Q: What does HISS give for cobalt replacing titanium in anatase titanium(IV) oxide (space group I41/amd) (total magnetic moment 3 μB for q = +2 and 2 μB for q = +1, metastable configuration at q = +1) (remark: the same atoms are lower as another defect; the spin is unsure; the host also self-traps holes; such values missed their lab check)?
A: The vertical emission energy if radiative (hole capture at charge +1) is 0.35 eV and the vertical photoionization energy (hole release from charge +2) is 2.08 eV.

Task: estimate the r2SCAN meta-GGA result for silver replacing hafnium in ordered Hf0.5Zr0.5O2 (space group Pc) (spin magnetic moments of 0 and 1 μB in charge states -1 and -2, respectively) (remark: such energies were too low in their lab check).
Answer: vertical emission energy if radiative (electron capture at charge -1) 2.20 eV and vertical photoionization energy (electron release from charge -2) 3.97 eV

Task: estimate the DD-r²SCAN result for an indium antisite on the phosphorus site in cubic indium monophosphide (space group F-43m) (spin magnetic moments of 2 and 3 μB in charge states +2 and +1, respectively) (remark: the spin is unsure; such values missed their lab check).
Answer: vertical emission energy if radiative (electron capture at charge +2) 0.87 eV and vertical photoionization energy (hole release from charge +2) 0.61 eV

Task: estimate the HISS result for the gold-boron pair (Au_{Si}–B_{Si}) in diamond cubic elemental silicon (spin magnetic moments of 1 and 2 μB in charge states +1 and 0, respectively) (remark: the spin is unsure; such values missed their lab check).
Answer: vertical emission energy if radiative (electron capture at charge +1) 0.99 eV, vertical photoionization energy (electron release from charge 0) 1.20 eV, vertical emission energy if radiative (hole capture at charge 0) 0.22 eV and vertical photoionization energy (hole release from charge +1) 0.43 eV

Task: estimate the HSE06 hybrid DFT result for tungsten replacing aluminum in α-aluminum(III) oxide (space group R-3c) (spin magnetic moments of 0 and 1 μB in charge states +3 and +2, respectively) (remark: a lower state was found; such energies were too low in their lab check).
Answer: vertical emission energy if radiative (electron capture at charge +3) 4.57 eV, vertical photoionization energy (electron release from charge +2) 7.02 eV, vertical emission energy if radiative (hole capture at charge +2) 1.10 eV and vertical photoionization energy (hole release from charge +3) 3.54 eV

Q: What does DD-r²SCAN give for cobalt replacing lanthanum in hexagonal lanthanum sesquioxide (space group P-3m1) (spin magnetic moments of 6 and 5 μB in charge states +2 and +1, respectively) (remark: the same atoms are lower as another defect; the spin is unsure; such values missed their lab check)?
A: The vertical emission energy if radiative (electron capture at charge +2) is 3.67 eV and the vertical photoionization energy (electron release from charge +1) is 5.95 eV.

Q: What does HSE06 hybrid DFT give for lanthanum replacing zirconium in monoclinic zirconium(IV) oxide (space group P21/c) (spin magnetic moments of 2 and 1 μB in charge states +1 and 0, respectively) (remark: the same atoms are lower as another defect; such energies were too low in their lab check)?
A: The vertical emission energy if radiative (electron capture at charge +1) is 3.40 eV.

Q: What does HISS give for the vacancy-hydrogen pair (Va_{Si}–H_{i}) in 4H-carborundum (Si(k) site, total magnetization 1 μ_B (q = -2) and 0 μ_B (q = -3)) (remark: such values missed their lab check)?
A: The vertical emission energy if radiative (electron capture at charge -2) is 0.21 eV, the vertical photoionization energy (electron release from charge -3) is 1.15 eV, the vertical emission energy if radiative (hole capture at charge -3) is 2.53 eV and the vertical photoionization energy (hole release from charge -2) is 3.47 eV.

Q: What does HSE06 hybrid DFT give for F on O's site next to Mg on Si's site in alpha-quartz SiO2 (space group P3221) (net spin 0 μB at charge +1 and 1 μB at charge 0) (remark: it has rearranged away from the named sites; such energies were too low in their lab check)?
A: The vertical emission energy if radiative (electron capture at charge +1) is 1.06 eV and the vertical photoionization energy (hole release from charge +1) is 6.77 eV.

Task: estimate the HISS result for Na on Ga's site in beta-Ga2O3 (space group C2/m) (on the Ga site with 6 O neighbours at a mean 2.00 Å, net spin 1 μB at charge -1 and 0 μB at charge -2) (remark: such values missed their lab check).
Answer: vertical emission energy if radiative (electron capture at charge -1) 1.84 eV and vertical photoionization energy (electron release from charge -2) 4.67 eV

Q: What does DD-r²SCAN give for the titanium-vacancy pair (Ti_{In}–Va_{O}) in cubic diindium trioxide (indium site having 6 oxygen neighbours, mean distance 2.19 Å, excess of spin-up over spin-down worth 1 μB at charge +2 and 0 μB at charge +1, charge +1 relaxed to a metastable form) (remark: a lower state was found; one charge is never the lowest (negative U); the pair isn't bound at some charges; the host also self-traps holes; such values missed their lab check)?
A: The vertical emission energy if radiative (hole capture at charge +1) is 2.38 eV.

Q: What does DD-r²SCAN give for the selenium-vacancy pair (Se_{As}–Va_{As}) in ZB gallium monoarsenide (spin magnetic moments of 1 and 0 μB in charge states +1 and 0, respectively) (remark: one charge is never the lowest (negative U); such values missed their lab check)?
A: The vertical emission energy if radiative (electron capture at charge +1) is 0.59 eV and the vertical photoionization energy (hole release from charge +1) is 0.76 eV.

Q: What does HSE06 hybrid DFT give for the sulfur-hydrogen pair (S_{O}–H_{i}) in m-hafnium(IV) oxide (O site type: 3 × Hf at mean 2.08 Å, spin polarization 1 μB at q = +2 and 0 μB at q = +1) (remark: it has rearranged away from the named sites; one charge is never the lowest (negative U); such energies were too low in their lab check)?
A: The vertical emission energy if radiative (electron capture at charge +2) is 2.91 eV and the vertical photoionization energy (electron release from charge +1) is 5.45 eV.

Task: estimate the HSE06 hybrid DFT result for chromium replacing tin in rutile tin(IV) oxide (spin magnetic moments of 2 and 3 μB in charge states 0 and -1, respectively) (remark: such energies were too low in their lab check).
Answer: vertical emission energy if radiative (electron capture at charge 0) 0.35 eV, vertical photoionization energy (electron release from charge -1) 2.05 eV, vertical emission energy if radiative (hole capture at charge -1) 0.81 eV and vertical photoionization energy (hole release from charge 0) 2.51 eV

Task: estimate the HSE06 hybrid DFT result for antimony replacing yttrium in cubic yttrium sesquioxide (space group Ia-3) (Y site type: 6 × O at mean 2.28 Å, spin polarization 1 μB at q = -1 and 0 μB at q = -2) (remark: one charge is never the lowest (negative U); such energies were too low in their lab check).
Answer: vertical emission energy if radiative (electron capture at charge -1) 0.27 eV and vertical photoionization energy (electron release from charge -2) 2.52 eV

Task: estimate the HSE06 hybrid DFT result for magnesium replacing copper in red copper oxide (space group Pn-3m) (total magnetic moment 1 μB for q = 0 and 0 μB for q = -1, metastable configuration at q = 0) (remark: such energies were too low in their lab check).
Answer: vertical emission energy if radiative (electron capture at charge 0) 0.15 eV, vertical photoionization energy (electron release from charge -1) 0.53 eV, vertical emission energy if radiative (hole capture at charge -1) 1.50 eV and vertical photoionization energy (hole release from charge 0) 1.88 eV

Task: estimate the DD-r²SCAN result for the oxygen-hydrogen pair (O_{N}–H_{i}) in hexagonal gallium mononitride (total magnetic moment 1 μB for q = +1 and 0 μB for q = 0, metastable configuration at q = +1) (remark: one charge is never the lowest (negative U); the pair isn't bound at some charges; such values missed their lab check).
Answer: vertical emission energy if radiative (electron capture at charge +1) 1.03 eV, vertical photoionization energy (electron release from charge 0) 3.29 eV, vertical emission energy if radiative (hole capture at charge 0) 0.40 eV and vertical photoionization energy (hole release from charge +1) 2.66 eV

Task: estimate the DD-r²SCAN result for C on N's site in Si2N2O (space group Cmc21) (net spin 1 μB at charge 0 and 0 μB at charge -1) (remark: such values missed their lab check).
Answer: vertical emission energy if radiative (electron capture at charge 0) 3.38 eV, vertical photoionization energy (electron release from charge -1) 5.41 eV, vertical emission energy if radiative (hole capture at charge -1) 2.64 eV and vertical photoionization energy (hole release from charge 0) 4.66 eV

Q: What does HISS give for the magnesium-silicon pair (Mg_{Si}–Si_{N}) in beta-trisilicon tetranitride (nitrogen site having 3 silicon neighbours, mean distance 1.74 Å, excess of spin-up over spin-down worth 0 μB at charge -1 and 1 μB at charge -2, charge -1 relaxed to a metastable form) (remark: such values missed their lab check)?
A: The vertical emission energy if radiative (electron capture at charge -1) is 0.60 eV, the vertical photoionization energy (electron release from charge -2) is 3.44 eV, the vertical emission energy if radiative (hole capture at charge -2) is 3.18 eV and the vertical photoionization energy (hole release from charge -1) is 6.02 eV.